Sc₅AgS₈ (F4̄3m), +0.5% biaxial strain in the (111) plane / HSE06 hybrid DFT / a: 10.76 Å / mass density: 3.143 g/cm3 / avg. NN distance r_NN: 2.505 Å / shortest Sc–X distance (X in the first shell): 2.470 Å / first-shell Sc bond distance (max.): 2.671 Å / (111) out-of-plane strain: -0.478 %
Sc₄Hf₂TlIn (P4/mmm) / HSE06 hybrid DFT / electronic DOS in a window of about ±0.4 eV centered on the Fermi energy: 0.771 states/eV per atom